Calculated properties

compound  space group  case  method  result  experiment
NaPbSeBr  #129  -  hybrid DFT (HSE06)  calculated least direct gap 1.56 eV  -
2H-MoSeS  -  -  r2SCAN+D4  density 5.91 g/cm³; energy above competing phases 6 meV/atom  -
CrB-type VB  #63  -  DFT (r2SCAN)  width of the hyperbolic range of photon energy 0.00 eV; chroma C* 5; lightness L* 75; redness a* 5; yellowness b* 1; least plasma energy over polarisations 3.49 eV  -
CaYNiH5  I4mm  -  DFT (r2SCAN)  resistivity at 300 K 17.7 μΩ cm  -
KUO2(BO3)  #1  no spin  r2SCAN+rVV10  energy of formation -2.91 eV per atom  -
CoRh(BO3)2  #148  -  DD-r2SCANH with spin-orbit coupling  calculated band gap 2.98 eV  -
NbSe4  #15  -  r2SCAN, for the best-conducting or the mean polarisation  energy of the lowest plasmon for the best-conducting or the mean polarisation 1.16 eV  -
CsAlSi  P4/nmm  -  DFT (PBEsol)  phonon-limited resistivity at 300 K along the best direction 42.06 μΩ cm; ratio of the highest to the lowest resistivity by direction 41.52; phonon-limited resistivity at 77 K by Ziman's formula 8.62 μΩ cm; rise of the phonon-limited resistivity with temperature at 300 K 0.38 % per K; Drude lifetime of the electrons at 300 K 14.5 fs; plasma energy in PBEsol 2.33 eV  -
perovskite KMgF3  Pm-3m  -  DFT (r2SCAN)  density 3.17 g/cm³; energy above competing phases -24 meV/atom; cohesive energy 4.62 eV/atom  density = 3.15 g/cm³ (perovskite)
LiTi2In  #139  -  DFT (r2SCAN)  volume 17.8 Å³ per atom  -
PbBi2TeO6  Cmc21  -  a learned potential, harmonic, on a structure that the potential relaxed and DFT didn't  lowest optical phonon at Γ (negative if imaginary) by a learned potential 37 cm⁻¹; highest phonon at Γ without the LO shift by a learned potential 709 cm⁻¹; lowest phonon among the waves that double the cell (negative if imaginary) by a learned potential 33 cm⁻¹; most imaginary phonon (negative, or 0 if there is none) by a learned potential 0 cm⁻¹; top of the phonon spectrum by a learned potential 714 cm⁻¹; mean phonon frequency by a learned potential 268 cm⁻¹  -
IrZnGa2  Fm-3m  -  DFT (r2SCAN)  volume 14.4 Å³ per atom  -